Simulation summary

VC in Fm-3m, B trapped at a vacancy of C, B next to 6 V by DFT-r2SCAN (remark: run without spin, though r2SCAN would give the crystal moments) => minimum B-V distance 2.12 angstrom, B–vacancy distance (vacancy on the nearest ideal C site) 0.00 angstrom